DFT results

At the r2SCAN level, rhodium hafnium silicide (Rh₂HfSi) in Cmcm shows an elastic constant (C11) of 245 GPa, an elastic constant (C12) of 211 GPa, an elastic constant (C13) of 198 GPa, an elastic constant (C22) of 294 GPa, an elastic constant (C23) of 106 GPa and an elastic constant (C33) of 399 GPa. According to r2SCAN, RhSi3P2 in P1 has an elastic constant (C11) of 237 GPa, an elastic constant (C12) of 83.1 GPa, an elastic constant (C13) of 92.2 GPa, an elastic constant (C22) of 281 GPa, an elastic constant (C23) of 51.6 GPa and an elastic constant (C33) of 197 GPa.